First-principles data

With r2SCAN, we obtain for V<sub>5</sub>Ru<sub>2</sub>Ir (I4/mmm, no. 139) an absolute value of eQV_zz/h at the iridium nucleus of 227 MHz and an Ir NQR frequency ν<sub>NQR</sub> (highest line) of 114 MHz.
With r2SCAN+rVV10, we obtain for Cs<sub>2</sub>Au<sub>2</sub>SnS<sub>4</sub> (Fddd, no. 70) an absolute value of eQV_zz/h at the gold nucleus of 711 MHz and an Au NQR frequency ν<sub>NQR</sub> (highest line) of 363 MHz.
Calculations on Zr<sub>2</sub>Cr<sub>3</sub>Ir (Cmcm, no. 63) with r2SCAN yield an absolute value of eQV_zz/h at the iridium nucleus of 229 MHz and an Ir NQR frequency ν<sub>NQR</sub> (highest line) of 129 MHz.
Calculations on HgHfGeO<sub>5</sub> (C2/c, no. 15) with r2SCAN yield an absolute value of eQV_zz/h at the hafnium nucleus of 443 MHz and a Hf NQR frequency ν<sub>NQR</sub> (highest line) of 87.4 MHz.
Calculations on NiPd<sub>6</sub>In (P4/mmm, no. 123) with r2SCAN yield an absolute value of eQV_zz/h at the indium nucleus of 21.4 MHz and an In NQR frequency ν<sub>NQR</sub> (highest line) of 3.52 MHz.
Calculations on CuHgMn<sub>2</sub>O<sub>6</sub> (C2/m, no. 12) with r2SCAN+U yield an absolute value of eQV_zz/h at the mercury nucleus of 527 MHz, a Hg NQR frequency ν<sub>NQR</sub> (highest line) of 265 MHz and a η of the EFG at Mn of 0.70.
Calculations on RbAu(SeO<sub>4</sub>)<sub>2</sub> (C2/m, no. 12) with r2SCAN yield an absolute value of eQV_zz/h at the gold nucleus of 70.4 MHz and an Au NQR frequency ν<sub>NQR</sub> (highest line) of 35.5 MHz.
With r2SCAN, we obtain for TiMoPt<sub>2</sub> (P4/mmm, no. 123) an absolute value of eQV_zz/h at the molybdenum nucleus of 1.37 MHz, a Mo NQR frequency ν<sub>NQR</sub> (highest line) of 0.412 MHz, a Pt-site V<sub>zz</sub> of -6.78 ×10²¹ V/m² and a η of the EFG at Pt of 0.61.
With r2SCAN, we obtain for La3IrPd2Sn3 (P-62m) an absolute value of eQV_zz/h at the iridium nucleus of 65.4 MHz and an Ir NQR frequency ν<sub>NQR</sub> (highest line) of 32.7 MHz.
With r2SCAN, we obtain for Sr2Ir2ZnGa (Ibam) an absolute value of eQV_zz/h at the iridium nucleus of 34.8 MHz and an Ir NQR frequency ν<sub>NQR</sub> (highest line) of 19.9 MHz.
With r2SCAN, we obtain for LaAu3F12 (R-3c) an absolute value of eQV_zz/h at the gold nucleus of 256 MHz and an Au NQR frequency ν<sub>NQR</sub> (highest line) of 128 MHz.
With r2SCAN, we obtain for CuIrS<sub>2</sub> (C2/m, no. 12) an absolute value of eQV_zz/h at the iridium nucleus of 200 MHz and an Ir NQR frequency ν<sub>NQR</sub> (highest line) of 105 MHz.
With r2SCAN, we obtain for Cu<sub>2</sub>AuZn<sub>5</sub> (Fmmm, no. 69) an absolute value of eQV_zz/h at the gold nucleus of 33.7 MHz and an Au NQR frequency ν<sub>NQR</sub> (highest line) of 17.7 MHz.
Calculations on Sr<sub>2</sub>IrZn<sub>3</sub>Ga<sub>4</sub> (P-4m2, no. 115) with r2SCAN yield an absolute value of eQV_zz/h at the iridium nucleus of 143 MHz and an Ir NQR frequency ν<sub>NQR</sub> (highest line) of 71.3 MHz.
With r2SCAN, we obtain for BaAlF<sub>6</sub> (Fm-3m, no. 225) an absolute value of eQV_zz/h at the aluminum nucleus of 0.050 MHz, an Al NQR frequency ν<sub>NQR</sub> (highest line) of 0.015 MHz, a F-site V<sub>zz</sub> of -7.73 ×10²¹ V/m² and a η of the EFG at F of 0.36.
With r2SCAN+rVV10, we obtain for HgC<sub>3</sub>NH<sub>4</sub>Br<sub>2</sub> (P-1, no. 2) an absolute value of eQV_zz/h at the mercury nucleus of 371 MHz and a Hg NQR frequency ν<sub>NQR</sub> (highest line) of 188 MHz.